Formula & Case & Functional & Remark & Result \\
\hline
alpha-V$_3$S & r2SCAN-relaxed structure & LAK & - & mean Fermi velocity 1.76 ×10⁵ m/s \\
H_N at the 180° (11-20) domain wall in wurtzite AlN & a-plane (armchair) inversion domain boundary, q = +2, one defect in every 107 Å² of boundary, no bowing during motion & LDA on r2SCAN+rVV10 geometries & not checked against measurements & barrier for the same area of wall without the defect 1.946 eV \\
a-InGaZnO$_4$ (low density, 5.53 g/cc) & Ga atom (bonded to 4 O at 1.80 to 1.90 Å), pristine, quenched model 4 & LAK on r2SCAN geometries & such values missed their lab check; a learned potential made the glass & quadrupole coupling C_Q of ⁷¹Ga -15.4 MHz \\
a-In-Zn-O (cation ratio In:Zn = 1:3) & Zn atom (bonded to 4 O; 3.25 Å from the defect) at an O vacancy holding two H (charge 0; as two H on metals; the missing O was bonded to 2 In and 2 Zn; nearest metals Zn at 1.9 Å, Zn at 2.3 Å, In at 2.4 Å, In at 2.6 Å and Zn at 2.7 Å) & HSE06 on r2SCAN geometries & such values missed their lab check; a learned potential made the glass; includes a lasting rearrangement of the glass & quadrupole coupling C_Q of ⁶⁷Zn -16.2 MHz \\